Calculated properties

According to PBEsol on HSE06 geometries, interstitial Ir in monoclinic hafnium dioxide [P2<sub>1</sub>/c, monoclinic] (charge +2, spin 1/2, about Ci symmetry, nucleus: Hf with 7 O at 2.02 to 2.29 Å, 4.73 Å from the atom with the most spin, mean of 2 alike) (remark: hardly checked against measurements for such a metal; the isotropic part lacks core polarization) has an A<sub>iso</sub>(¹⁷⁷Hf) of 8.10 MHz and a ¹⁷⁷Hf anisotropic hyperfine parameter b (A∥ = a + 2b) of 1.84 MHz.
According to PBEsol on HSE06 geometries, N replacing O paired with Al replacing Hf in hafnium zirconate [Pc, monoclinic] (polar orthorhombic phase, Hf and Zr in alternate (001) planes, charge +3, spin 1/2, on the O site with 2 Hf and 1 Zr at a mean 2.11 Å, about C1 symmetry, nucleus: Hf with 7 O at 2.08 to 2.28 Å, 3.03 Å from the atom with the most spin) (remark: the isotropic part lacks core polarization) has an A<sub>iso</sub>(¹⁷⁷Hf) of 5.98 MHz and a ¹⁷⁷Hf anisotropic hyperfine parameter b (A∥ = a + 2b) of 0.88 MHz.